DFT results

Within HSE06, a F vacancy (V_F) in orthorhombic Mg2(BO3)F (Pnma) (remark: further charges may be stable) is found to have an ε(0/+) − Ev of 4.26 eV, an Ec − ε(0/+) of 2.28 eV, an ε(−/0) − Ev of 5.10 eV and an Ec − ε(−/0) of 1.44 eV.
Within r2SCAN, a vacancy of Ge next to interstitial H in zinc-blende SiGe (F-43m) (an ordered alloy) (remark: v_Ge–H_i(+1) can rearrange into a lower defect; v_Ge–H_i(0) can rearrange into a lower defect; at or just beyond a band edge in HSE06) is found to have an ε(0/+) − Ev of -0.07 eV.